Computed values

Task: estimate the r²SCAN+rVV10 result for the etch step (*Si)2Si(OH)2 + H2O(g) + H2O(g) → (*Si)Si(OH)3 + *SiH + H2O(g) (H2O breaking the Si-Si back bond, with a second H2O as the proton's relay; once the site has reacted with 1 H2O) on Si(111) with one H on each top Si atom (1.15 nm² cell) (remark: not checked against measurements).
Answer: pre-reaction coadsorption energy of both molecules, negative when bound -0.98 eV

Q: What does HSE06-D3(BJ)//r²SCAN+rVV10 give for the reaction O-BCl2* + H2O + H2O → O-BCl(OH)* + HCl + H2O (co-reactant's ligand exchange; following O-H* + BCl3 → O-BCl2* + HCl; the grafted B is bonded to one O of the surface) on α-cristobalite SiO2(101) with 4.9 Q3 silanols (single Si-OH) per nm² (1.63 nm² cell) (remark: not checked against measurements)?
A: The E_ads of both co-adsorbed molecules before reaction (negative if bound) is -1.66 eV, the reaction energy from separated reactants to separated products is -0.47 eV, the E(separated products, best site found) − E(separated reactants) is -0.61 eV, the energy change from separated reactants to products still adsorbed on the surface is -1.47 eV and the total desorption energy of the two gaseous products is 1.00 eV.

Task: estimate the r²SCAN+rVV10 result for the etch step (*N)2(*NH)Si(OCH3) + HF(g) + H2O(g) → (*N)2SiF(OCH3)···*NH2 + H2O(g) (HF adding across the Si-N back bond (to *NH), with H2O as the proton's relay) on β-Si3N4(0001) slab capped with 6.0 NH2/nm² and 6.0 NH/nm² (1.50 nm² cell) (remark: not checked against measurements).
Answer: ΔE_ads of the co-adsorbed reactant pair (negative if favorable) -1.34 eV, reaction energy from separated reactants to separated products 0.20 eV, relative energy of the adsorbed product state (separated reactants = 0) -0.35 eV and desorption energy of the gas-phase product 0.55 eV